{"compound": "AgGaTeS", "space_group": "Cc", "method": "r2SCAN+rVV10", "volumetric mass density [g/cc]": 5.53, "decomposition energy (negative if stable) [meV/atom]": 27, "atomisation energy per atom [eV per atom]": 3.38}
{"compound": "HfTa2N", "space_group": "P4/nmm", "method": "PBEsol", "volumetric mass density [g/cc]": 15.53, "decomposition energy (negative if stable) [meV/atom]": 47, "total density of states (TDOS) at EF [per eV per atom]": 0.59}
{"compound": "rhombohedral ordered Hf₁.₅Zr₀.₅C", "space_group": "#166", "method": "r2SCAN", "volumetric mass density [g/cc]": 10.88, "decomposition energy (negative if stable) [meV/atom]": 45, "atomisation energy per atom [eV per atom]": 7.44, "total density of states (TDOS) at EF [per eV per atom]": 0.56}
{"compound": "orthorhombic BaGe₆N₈", "space_group": "#44", "system": "no spin", "method": "r2SCAN", "volumetric mass density [g/cc]": 5.48, "atomisation energy per atom [eV per atom]": 4.60}
{"compound": "orthorhombic Te₃Y₄Zn", "space_group": "#65", "method": "r2SCAN+rVV10", "volumetric mass density [g/cc]": 5.92, "decomposition energy (negative if stable) [meV/atom]": 27, "atomisation energy per atom [eV per atom]": 4.60, "total density of states (TDOS) at EF [per eV per atom]": 0.33}
{"compound": "monoclinic Ca₂O₁₇P₆", "space_group": "#4", "method": "r2SCAN+rVV10", "volumetric mass density [g/cc]": 2.92, "decomposition energy (negative if stable) [meV/atom]": 1, "atomisation energy per atom [eV per atom]": 5.56}
{"compound": "orthorhombic C₄InNb₆", "space_group": "#63", "method": "r2SCAN", "volumetric mass density [g/cc]": 8.00, "decomposition energy (negative if stable) [meV/atom]": 100, "atomisation energy per atom [eV per atom]": 7.02, "total density of states (TDOS) at EF [per eV per atom]": 0.34}
{"compound": "monoclinic C₃Hf₂Ti₂", "space_group": "#12", "method": "r2SCAN", "volumetric mass density [g/cc]": 8.88, "decomposition energy (negative if stable) [meV/atom]": 10, "total density of states (TDOS) at EF [per eV per atom]": 0.34}
{"compound": "DyIrGe", "space_group": "Pnma", "method": "r2SCAN", "volumetric mass density [g/cc]": 12.76, "decomposition energy (negative if stable) [meV/atom]": -34, "total density of states (TDOS) at EF [per eV per atom]": 0.32}
{"compound": "monoclinic Lu₂O₅Zr", "space_group": "#15", "method": "r2SCAN", "volumetric mass density [g/cc]": 7.90, "decomposition energy (negative if stable) [meV/atom]": 66, "atomisation energy per atom [eV per atom]": 7.33}
{"compound": "orthorhombic zinc germanium nitride", "space_group": "#33", "method": "r2SCAN", "volumetric mass density [g/cc]": 6.05, "decomposition energy (negative if stable) [meV/atom]": -231, "atomisation energy per atom [eV per atom]": 4.04}
{"compound": "tetragonal BiSc₂Se", "space_group": "#141", "method": "r2SCAN", "volumetric mass density [g/cc]": 6.57, "decomposition energy (negative if stable) [meV/atom]": 76, "atomisation energy per atom [eV per atom]": 4.48, "total density of states (TDOS) at EF [per eV per atom]": 0.54}
{"compound": "HfMoC2", "space_group": "P63/mmc", "method": "r2SCAN", "volumetric mass density [g/cc]": 11.08, "decomposition energy (negative if stable) [meV/atom]": -6, "atomisation energy per atom [eV per atom]": 7.44, "total density of states (TDOS) at EF [per eV per atom]": 0.03}
{"compound": "monoclinic RuSn₂Tm₂", "space_group": "#12", "method": "r2SCAN+rVV10", "volumetric mass density [g/cc]": 9.78, "decomposition energy (negative if stable) [meV/atom]": 21, "total density of states (TDOS) at EF [per eV per atom]": 0.43}
{"compound": "trigonal Sb₃Se₂Te", "space_group": "#164", "method": "r2SCAN+rVV10", "volumetric mass density [g/cc]": 6.11, "decomposition energy (negative if stable) [meV/atom]": 12, "atomisation energy per atom [eV per atom]": 2.90, "total density of states (TDOS) at EF [per eV per atom]": 0.019}
{"compound": "monoclinic InSb₃Se₆", "space_group": "#11", "method": "r2SCAN+rVV10", "volumetric mass density [g/cc]": 5.75, "decomposition energy (negative if stable) [meV/atom]": 12, "atomisation energy per atom [eV per atom]": 3.10}
{"compound": "La2N", "space_group": "R-3m", "method": "r2SCAN", "volumetric mass density [g/cc]": 6.07, "decomposition energy (negative if stable) [meV/atom]": 25, "atomisation energy per atom [eV per atom]": 5.23, "total density of states (TDOS) at EF [per eV per atom]": 0.48}
{"compound": "orthorhombic BeCoZr", "space_group": "#62", "method": "r2SCAN", "volumetric mass density [g/cc]": 6.54, "decomposition energy (negative if stable) [meV/atom]": 45, "atomisation energy per atom [eV per atom]": 4.99, "total density of states (TDOS) at EF [per eV per atom]": 0.56}
{"compound": "Al2CO", "space_group": "Pna21", "method": "r2SCAN+rVV10", "volumetric mass density [g/cc]": 3.07, "decomposition energy (negative if stable) [meV/atom]": 88, "atomisation energy per atom [eV per atom]": 5.96, "expt.": "Al2CO (wurtzite type, P63mc): density 3.09 g/cm³ (X-ray density, x-ray diffraction)"}
{"compound": "monoclinic F₅GaMg", "space_group": "#15", "method": "r2SCAN", "volumetric mass density [g/cc]": 3.80, "decomposition energy (negative if stable) [meV/atom]": 66, "atomisation energy per atom [eV per atom]": 4.51}
{"compound": "tetragonal ordered BeTe₀.₇₅Se₀.₂₅", "space_group": "#115", "method": "r2SCAN", "volumetric mass density [g/cc]": 4.87, "decomposition energy (negative if stable) [meV/atom]": 28, "atomisation energy per atom [eV per atom]": 3.62}
{"compound": "orthorhombic Si₂Te", "space_group": "#59", "method": "vdW-DF-cx", "volumetric mass density [g/cc]": 4.20, "decomposition energy (negative if stable) [meV/atom]": 92, "total density of states (TDOS) at EF [per eV per atom]": 0.14}
{"compound": "Si4Se3S", "space_group": "Pmn21", "method": "r2SCAN+rVV10", "volumetric mass density [g/cc]": 3.87, "decomposition energy (negative if stable) [meV/atom]": 521, "atomisation energy per atom [eV per atom]": 3.71}
{"compound": "monoclinic BaCl₅Gd", "space_group": "#15", "method": "r2SCAN", "volumetric mass density [g/cc]": 4.28, "decomposition energy (negative if stable) [meV/atom]": 1, "atomisation energy per atom [eV per atom]": 4.56}